| formula | case | theory | remark | result |
|---|---|---|---|---|
| acetone adsorbed on α-cristobalite SiO2(101) with 4.9 single silanols per nm² | coverage 0.61 per nm², intact | r2SCAN+rVV10 | - | net Bader charge on the adsorbate 0.05 e; vacuum level shift on adsorption -0.53 eV |
| Sc(cyclo[C(CH2)CHCHCHCH])(MeCp) adsorbed on Sc/Si-terminated ScSi(010) (axes c < a < b) | - | rev-vdW-DF2 | - | net Bader charge on the adsorbate -0.73 e; work function change on adsorption (one adsorbate per 1.6 nm²) 0.02 eV; highest harmonic wavenumber of the adsorbate 3139 cm-1 |
| Ru(CH2CHCH2)(CH2CCH2) adsorbate on Ru(0001) | - | rev-vdW-DF2 | - | net Bader charge on the adsorbate -0.73 e; work function change on adsorption (one adsorbate per 1.02 nm²) -1.15 eV; highest harmonic wavenumber of the adsorbate 3048 cm-1 |
| Ru(EtCp)2 adsorbed on bare Si0.5Ge0.5(100), with buckled dimers (p(2×2)) | coverage 0.82 per nm², intact | r2SCAN+rVV10 | partly dissociated, with a bond stretched by over 18%; one random arrangement of the alloy | net Bader charge on the adsorbate -0.35 e; vacuum level shift on adsorption -1.42 eV |
| CHCHC(CHC)CHC adsorbate on Ni(111) | - | rev-vdW-DF2 | - | net Bader charge on the adsorbate -1.26 e; work function change on adsorption (one adsorbate per 0.85 nm²) -0.82 eV; highest harmonic wavenumber of the adsorbate 3037 cm-1 |
| Zr(NEtMe)4 adsorbed on bare TiN(100) | coverage 0.56 per nm², intact | r2SCAN+rVV10 | - | net Bader charge on the adsorbate -0.29 e; work function change on adsorption -0.35 eV |
| SiMe2(NMe2)2 adsorbed on hydroxylated α-Al2O3(0001), with 15.3 bridging OH per nm² | coverage 0.73 per nm², intact | r2SCAN+rVV10 | - | net Bader charge on the adsorbate 0.04 e; vacuum level shift on adsorption -0.22 eV |
| Ni-terminated δ-Ni2Si(100) (axes b < a < c) with adsorbed cyclo[CH(SiH)CHCHCHCH] | - | rev-vdW-DF2 | - | net Bader charge on the adsorbate -0.01 e; work function change on adsorption (one adsorbate per 1.05 nm²) -0.74 eV; highest harmonic wavenumber of the adsorbate 3099 cm-1 |